{"formula": "SiGe", "sg": "P63/mmc", "case": "at 4 GPa", "xc": "GGA-PBE", "remark": "doubtful: it includes the strain energy of another functional's geometry", "enthalpy relative to the zinc-blende phase [meV/atom]": 240.8}